Simulation summary

ZrTiC2 in R-3m, (11-20) surface, 6.4 Å film by DFT (LDA) (remark: doubtful) -> density of states within about 0.2 eV of the Fermi energy 0.211 states/eV per atom
MnNiAlSi (manganese nickel aluminum silicide) in #216, (110) surface, 8.0 Å film by DFT-PBEsol -> density of states within about 0.2 eV of the Fermi energy 0.419 states/eV per atom, spin polarisation in the vicinity of the Fermi level 1.85 %, maximum spin magnetic moment on a single atom 3.092 Bohr magnetons
intermetallic Na2Au3 in #71, (100) surface, 4.8 Å film by DFT-PBE -> density of states within about 0.2 eV of the Fermi energy 0.543 states/eV per atom
ilmenite FeTiO3 by DFT-PBEsol -> density of states within about 0.2 eV of the Fermi energy 0.392 states/eV per atom, spin polarisation in the vicinity of the Fermi level -100 %, maximum spin magnetic moment on a single atom 3.321 Bohr magnetons; vs measured: ordered moment = 4 μB (ilmenite, for Fe)
intermetallic Mg2AuCd in #225, (110) surface, 4.7 Å film by RPBE -> density of states within about 0.2 eV of the Fermi energy 0.384 states/eV per atom
TaS2 in R-3m, sheet, 3 layers by vdW-DF2 -> density of states within about 0.2 eV of the Fermi energy 0.654 states/eV per atom
Ti3CN2 in #65, (010) surface, 12.7 Å film by DFT-PBEsol -> density of states within about 0.2 eV of the Fermi energy 0.355 states/eV per atom
TiTaSi2 in Immm, (100) surface, 3.6 Å film by PW91 (remark: doubtful) -> density of states within about 0.2 eV of the Fermi energy 0.984 states/eV per atom
Ru2PSb in #31 by DFT (r2SCAN) -> density of states within about 0.2 eV of the Fermi energy 0.498 states/eV per atom
CrNbSe4 in P2/m, sheet, 1 layer by rev-vdW-DF2 -> density of states within about 0.2 eV of the Fermi energy 0.435 states/eV per atom, spin polarisation in the vicinity of the Fermi level 9.49 %, maximum spin magnetic moment on a single atom 2.464 Bohr magnetons
TiZrAs2Br2 in #10, sheet, 2 layers by DFT (LDA) (remark: doubtful: the k-mesh, or the interpolation on it, may be too coarse) -> density of states within about 0.2 eV of the Fermi energy 0.368 states/eV per atom
CuSnO2 (copper tin oxide) in #99 by DFT (r2SCAN) (remark: doubtful) -> density of states within about 0.2 eV of the Fermi energy 0.267 states/eV per atom
AgF2 (silver fluoride) in #14 by PBE+D3(BJ) -> density of states within about 0.2 eV of the Fermi energy 0.517 states/eV per atom
intermetallic AlIn in #123, (101) surface, 12.9 Å film by DFT-PBE -> density of states within about 0.2 eV of the Fermi energy 0.467 states/eV per atom
C54 TiSi2 in Fddd, (100) surface, 3.6 Å film by DFT-PBE -> density of states within about 0.2 eV of the Fermi energy 0.712 states/eV per atom
In in Im-3m, (110) surface, 5.4 Å film by RPBE (remark: doubtful) -> density of states within about 0.2 eV of the Fermi energy 0.699 states/eV per atom